Computed values

formula	space group	system	functional	remark	result
freestanding (110)-oriented rutile TiO2 (P42/mnm) film 6 cation layers thick	-	2 × 1 lateral supercell, no passivation, Ta_Ti ×1 and N_O ×1 per 38 Å² cell, dopants in the second cation plane	r²SCAN+rVV10	not checked against measurements	shortest tantalum–nitrogen distance 1.95 Å; average change in host bond vectors far from the dopant sites 0.01 Å
hydroxylated (1-102) surface of α-Al2O3 with OH coverages of 4.1 nm⁻² (terminal) and 4.1 nm⁻² (bridging)	-	C atom (bonded to O and 2 C; one of 2 alike) of intact adsorbed acetylacetone (enol), areal coverage of 0.82 per square nanometer	PBEsol ΔSCF on r²SCAN+rVV10 geometries	at best metastable, as a reacted form is lower; less sure, as electrons probably drifted into a level that the hole pulls down	C 1s core ionization energy (relative to the vacuum level of the surface with no adsorbate, calibrated using one experimental peak) 292.36 eV
gas-phase dissociation Hf(NMe2)2(NEtMe)⁺ → Hf(NMe2)(NEtMe) + NMe2⁺ (rearranged)	-	-	ωB97M-V//ωB97X-D3(BJ)	not checked against measurements	dissociation energy at 0 K 4.31 eV
Ta4N5	I4/m	Mg on Ta's site	optB86b-vdW on r²SCAN geometries	not checked against measurements	solution energy of Mg relative to bulk Mg and bulk Ta 0.30 eV
the reaction Ru(EtCp)2(g) + AlH3(N(CH3)3)(g) → RuAl(s) + 23/18 EtCpH(g) + 1/18 N(CH3)3(g) + 17/18 CH3NCH2(g) + 3 C2H4(g)	-	EtCpH: 1-ethylcyclopentadiene	r²SCAN+rVV10//rev-vdW-DF2	this method missed its lab check, putting depositions too far uphill	reaction energy without zero-point or thermal corrections 1.39 eV; Gibbs free energy of reaction at 200 °C and 1 bar partial pressure of each gas -1.43 eV; Gibbs free energy of reaction at 300 °C and 1 bar partial pressure of each gas -1.99 eV; Gibbs free energy of reaction at 400 °C and 1 bar partial pressure of each gas -2.56 eV
non-crystalline In-Ga oxide of metal composition In:Ga = 1:5	-	O atom (neighbours Ga at 1.87 Å (which has 4 O), Ga at 1.93 Å (4 O), Ga at 1.95 Å (5 O); 2.26 Å from the defect) at an O vacancy (charge 0; the missing O was bonded to 1 In and 2 Ga; nearest metals Ga at 1.6 Å, Ga at 2.1 Å, In at 2.2 Å, Ga at 3.0 Å and Ga at 3.3 Å), 1 eV broadening, energies calibrated against the measured ZnO peak	r²SCAN with half a core hole	not checked against measurements; a learned potential made the glass	cross section at the 1st of 3 maxima in the O K-edge NEXAFS spectrum 1.28 Mb; cross section at the 2nd of 3 maxima in the O K-edge NEXAFS 0.85 Mb; photoabsorption cross-section σ at the 3rd of 3 O K-edge peaks 0.91 Mb
a-In–Ga–Zn–O with cation ratio In:Ga:Zn = 5:1:6	-	In atom (bonded to 6 O; 3.80 Å from the defect) at an O vacancy with one H 3.2 Å away (charge -1; as H on metal; the missing O was bonded to 1 In, 1 Ga and 1 Zn; the metals nearest to the vacant site are In at 1.7 Å, In at 2.0 Å, In at 2.3 Å, Zn at 2.3 Å and Zn at 3.7 Å)	HSE06 on r²SCAN geometries	such values missed their lab check, which had only other elements; a learned potential made the glass; the structure isn't a minimum in HSE06; metals trap two of the electrons, and in HSE06 such forms are almost never as stable as charge +1; the sign means little, as η is near 1	indium-115 quadrupolar coupling C_Q -119 MHz
clean titanium (0001) surface	-	ordered monolayer of the amine C4H11N (R-NH2 → RNH2*, R = butyl), grafting density 4.49 molecules/nm², 1 per simulation cell	BEEF-vdW on rev-vdW-DF2 geometries	not checked against measurements; r2SCAN+rVV10's magnetism here may be an artefact; without spin, though the layer may be magnetic	ΔE_rxn per molecule (vs uncoated surface + gas, negative if favourable) -1.14 eV
reaction Ni(CH3N(CH3)CH2C(CH3)O)(dmap)* → Ni(dmap)* + CH3N(CH3)CH2C(CH3)O* on Al-terminated NiAl(100)	-	dmap: 1-dimethylamino-2-propoxide	harmonic transition-state theory on rev-vdW-DF2	this method missed its lab check on barriers; close to its periodic image, so may depend on the cell's size; an earlier saddle may be higher	log10 of the forward rate constant in s⁻¹ at 200 °C 7.0; log10 of the forward rate constant in s⁻¹ at 300 °C 8.1; log10 of the forward rate constant in s⁻¹ at 400 °C 8.8
α-quartz SiO2	-	carbon-sulfur pair (C_{O}–S_{O}), charge +1, spin 1/2, about C1 symmetry, nucleus: O with 2 Si at 1.60 to 1.62 Å, 2.73 Å from the atom with the most spin	HSE06	-	¹⁷O A_iso -21.6 MHz; ¹⁷O dipolar hyperfine coupling T (A∥ = a_iso + 2T) -3.12 MHz; e²qQ/h for ¹⁷O -5.22 MHz; quadrupole asymmetry parameter 0.11; spin density integrated over the atom's Voronoi cell 0.021 electrons; spin-up minus spin-down s occupation in the atom's PAW sphere 0.003 electrons
near-interface N_O in an a-Al2O3/a-In3GaZn2O8 stack	-	6.9 angstroms inside the In3GaZn2O8 (amorphous) from interface 1	HSE06	one site in one model; a metastable level; this method missed its lab check	thermodynamic transition level ε(0/-1) relative to the valence band maximum of amorphous In3GaZn2O8 1.02 eV
hexagonal La2O3	P-3m1	germanium-nitrogen pair (Ge_{La}–N_{O}), charge +1, spin 1/2, on the O site with 4 La at a mean 2.39 Å, about C1 symmetry, nucleus: Ge with 3 O at 1.78 to 1.82 Å and 1 N at 1.83 Å, part of the defect, 1.83 Å from the atom with the most spin	DD-PBE0 on HSE06 geometries	this charge is never the stable one	⁷³Ge NQCC (eQV_zz/h) -41.6 MHz; spin density integrated over the atom's Voronoi cell 0.002 electrons
bare Al(111)	-	ordered monolayer of the phosphonic acid C10H6F17O3P (R-PO(OH)2 → RPO3H* + ½ H2, R = 1H,1H,2H,2H-perfluorodecyl)	BEEF-vdW on rev-vdW-DF2 geometries	this kind of calculation missed its lab check	energetically most favorable coverage on a per-molecule basis (out of 2.42, 2.9 and 3.63) 2.90 molecules/nm²
Si	-	platinum-tin pair (Pt_{Si}–Sn_{Si}), charge -1, spin 1/2, about C1 symmetry, nucleus: Si with 4 Si at 2.35 to 2.37 Å, 3.86 Å from the atom with the most spin	PBEsol on HSE06 geometries	not a gapped ground state in this method; sensitive to the k-mesh	spin density integrated over the atom's Voronoi cell 0.019 electrons
Zr-substituted wurtzite AlN (cation-site fraction 6.25%) with compensating cation vacancies (cation-site fraction 2.08%)	-	(0001) thin film, in-plane biaxial strain -3%, one Al44Zr3N48 quasirandom supercell, homogeneous ferroelectric switching along the path through the planar h-BN-like configuration	r²SCAN	not checked against measurements	polarization switching barrier 552.7 meV per formula unit; energy of the switched state relative to the initial state, with the dopant sites unchanged 0.2 meV per formula unit; c-axis spontaneous polarization, half the polarization change on switching 142.4 μC cm⁻²
the reaction HfH(NH2)CpCl2* → HfHCpCl2* + NH2* on Hf/N-terminated HfN(100)	-	-	optB88-vdW//rev-vdW-DF2	this method puts whole depositions too far uphill	reaction energy E_rxn, non-interacting separate adsorbates 0.21 eV